BaSrZr2O6 (Cmcm) (+1.6% biaxial strain in the (001) plane, other dimensions held) was studied in HSE06@PBE, where its calculated bandgap energy equals 5.21 eV.

rhombohedral HfNbCSi (R3m) was studied in AM05, where its calculated bandgap energy equals 0.00 eV.